formula & case & method & remark & log10 of the uptake rate ratio, TaN(100) versus SiO$_2$, 150 °C & log10 of the uptake rate ratio, TaN(100) versus SiO$_2$, 250 °C & log10 of the uptake rate ratio, TaN(100) versus SiO$_2$, 350 °C \\
\hline
bare cubic TaN(100), distorted versus amorphous SiO2 with 4.1 OH per nm² & initial uptake of pentakis(dimethylamido)tantalum with no inhibitor, precursor partial pressure 10 Pa & transition-state theory on optB88-vdW//r2SCAN+rVV10 (no better than guessing on published processes) & r2SCAN+rVV10 missed its lab check on sticking probabilities; first steps on ideal surfaces, not a film's selectivity; one patch of a glass that a learned potential made; the slab has a lower form; this approach missed its lab check on selectivity; uptake on TaN(100) may be too high & 0.0 & 0.0 & 0.0 \\